Simulation summary

Q: What does Boltzmann equation in PET-MAD, on a structure that the potential relaxed and DFT didn't give for ZnBe2Se3 [No. 156] (temperature: 300, grain: 20)?
A: The direction-averaged κL for 20 nm grains at 300 K from the phonon BTE with an MLIP is 4.86 W/m·K.

Q: What does Boltzmann equation in PET-MAD, on a structure that the potential relaxed and DFT didn't give for YAlO3 [No. 185] (temperature: 300, grain: 20)?
A: The direction-averaged κL for 20 nm grains at 300 K from the phonon BTE with an MLIP is 3.71 W/m·K.

Q: What does Boltzmann equation in PET-MAD, on a structure that the potential relaxed and DFT didn't give for Zn2GaPN4 [No. 121] (temperature: 300, grain: 20)?
A: The direction-averaged κL for 20 nm grains at 300 K from the phonon BTE with an MLIP is 6.48 W/m·K.

Task: estimate the Boltzmann equation in PET-MAD, on a structure that the potential relaxed and DFT didn't result for Si5C2N4 [No. 36] (temperature: 300, grain: 20).
Answer: direction-averaged κL for 20 nm grains at 300 K from the phonon BTE with an MLIP 18.56 W/m·K

Task: estimate the Boltzmann equation in PET-OMat, on a structure that the potential relaxed and DFT didn't result for Mg3NiO4 [No. 123] (temperature: 300, grain: 20).
Answer: direction-averaged κL for 20 nm grains at 300 K from the phonon BTE with an MLIP 8.79 W/m·K

Task: estimate the Boltzmann equation in PET-MAD, on a structure that the potential relaxed and DFT didn't result for InGaO3 [No. 194] (temperature: 300, grain: 20).
Answer: direction-averaged κL for 20 nm grains at 300 K from the phonon BTE with an MLIP 6.94 W/m·K

Task: estimate the Boltzmann equation in PET-MAD, on a structure that the potential relaxed and DFT didn't result for ZnAl4P4S [Imm2] (temperature: 300, grain: 20).
Answer: direction-averaged κL for 20 nm grains at 300 K from the phonon BTE with an MLIP 5.03 W/m·K

Q: What does Boltzmann equation in PET-MAD, on a structure that the potential relaxed and DFT didn't give for Be2GeS4 [I-42m] (temperature: 300, grain: 20)?
A: The direction-averaged κL for 20 nm grains at 300 K from the phonon BTE with an MLIP is 5.19 W/m·K.

Task: estimate the Boltzmann equation in PET-MAD, on a structure that the potential relaxed and DFT didn't result for BeAlBS4 [No. 82] (temperature: 300, grain: 20).
Answer: direction-averaged κL for 20 nm grains at 300 K from the phonon BTE with an MLIP 7.05 W/m·K

Q: What does Boltzmann equation in PET-MAD, on a structure that the potential relaxed and DFT didn't give for CdSnP2 [No. 115] (temperature: 300, grain: 20)?
A: The direction-averaged κL for 20 nm grains at 300 K from the phonon BTE with an MLIP is 3.44 W/m·K.

Q: What does Boltzmann equation in PET-MAD, on a structure that the potential relaxed and DFT didn't give for TiGe2O6 [No. 162] (temperature: 300, grain: 20)?
A: The direction-averaged κL for 20 nm grains at 300 K from the phonon BTE with an MLIP is 6.03 W/m·K.

Task: estimate the Boltzmann equation in PET-MAD, on a structure that the potential relaxed and DFT didn't result for PbHfO4 [No. 65] (temperature: 300, grain: 20).
Answer: direction-averaged κL for 20 nm grains at 300 K from the phonon BTE with an MLIP 7.30 W/m·K